With r2SCAN on HSE06 geometries, we obtain for H<sub>i</sub> in diamond cubic Si (#227) (charge 0, spin 1/2, about D3d symmetry, nucleus: Si with 4 Si at 2.34 to 2.36 Å, 3.55 Å from the atom with the most spin, mean of 6 alike) (remark: this charge is never the stable one; probably depends on the cell's size) a Voronoi atomic spin population ρ of 0.013 electrons.

Calculations on v<sub>O</sub> in monoclinic HfO<sub>2</sub> (charge +1, spin 1/2, on the O site with 3 Hf at a mean 2.08 Å, about C1 symmetry, nucleus: Hf with 7 O at 2.04 to 2.25 Å, 3.39 Å from the atom with the most spin) with r2SCAN on HSE06 geometries yield a Voronoi atomic spin population ρ of 0.005 electrons.

Calculations on a vacancy of C in 4H-SiC (P63mc) (4H polytype, charge -1, spin 1/2, on the quasi-cubic site of C, about Cs symmetry, nucleus: C with 4 Si at 1.86 to 1.89 Å, 1.88 Å from the atom with the most spin, mean of 2 alike) with r2SCAN on HSE06 geometries yield a Voronoi atomic spin population ρ of 0.014 electrons.

Calculations on Cu<sub>Si</sub> in α-quartz SiO<sub>2</sub> (#154) (charge 0, spin 3/2, about C2 symmetry, nucleus: Si with 4 O at 1.61 to 1.63 Å, 3.11 Å from the atom with the most spin, mean of 2 alike, the lower in isotropic coupling's size of 2 such) with DD-PBE0 on HSE06 geometries yield a Voronoi atomic spin population ρ of 0.006 electrons.